amorphous indium gallium zinc oxide (In:Ga:Zn = 1:4:1 in atomic ratio) with interstitial hydrogen, 174-atom supercell, sample 6 | DD-PBE0 + transition-state theory with r2SCAN prefactors (remark: a learned potential made the glass; the activation energy is too high, to judge by measurements) | log10 diffusion coefficient (cm²/s) of the defect with charge +1 at T = 100 °C -19.3 | log10 diffusion coefficient (cm²/s) of the defect with charge +1 at T = 200 °C -15.5 | log10 diffusion coefficient (cm²/s) of the defect with charge +1 at T = 300 °C -13.0 | log10 diffusion coefficient (cm²/s) of the defect with charge +1 at T = 400 °C -11.2